Formula  Symmetry  System  Functional  Remark  Result
NdP5  P21/m  (001) surface, 10.4 Å film  DFT (PBEsol)  -  largest local magnetic moment (spin contribution) 3.206 μ_B
(11-20)-oriented YAlCO surface  P6_3mc  3.4 Å film  HSE06 hybrid DFT  -  average nearest-neighbor distance 1.878 Å; slab thickness between the outermost nuclei 1.629 Å; closest atom–atom distance 1.731 Å
YSc2In3N6  Pmm2  V_{In}^{0} (site 3 of 3), 24-atom cell  DFT-LDA  doubtful  total magnetization of the cell 0.162 μ_B; largest local magnetic moment (spin contribution) 0.022 μ_B
Sn2As2Se5  P-3m1  Br_{Se} (next to 3 As), 1 in 20  HSE06 hybrid DFT  -  calculated energy gap between occupied and unoccupied states 0.000 eV
indium monotelluride-II  -  Al_{In}, 1 in 16  DFT (PBEsol)  -  substitution energy E_sub 0.16 eV
(10-10)-oriented hexagonal beryllium nitride surface  -  7.4 Å film  DFT-LDA  -  EA 1.56 eV
TaSi6C7  R3m  Ge substituting for C (site 7 of 7), 14.3% Ge  r2SCAN meta-GGA  -  mean density of states in a window of roughly ±0.4 eV centred on EF 0.184 states/eV per atom
(101)-oriented HfTi2Si2 surface  P4/mbm  10.5 Å film  r²SCAN+SOC  doubtful: it includes the strain energy of another functional's geometry  γ_surf 2.45 J/m2
Sc2Se  -  (100)-oriented slab, about 7 Å thick  v2-sregTM  -  work function φ 3.56 eV
(110)-oriented Cs2RbAsF6 surface  Fm-3m  6.6 Å film  r²SCAN+rVV10  -  EA 0.67 eV
Au2SnSb2  R-3m  -  MS-B86bl  doubtful: it includes the strain energy of another functional's geometry  formation energy from the elements -0.12 eV atom⁻¹
(11-20)-oriented CdHgO2 surface  R-3m  7.0 Å film  HSE06 hybrid DFT  -  γ_surf 0.40 J/m2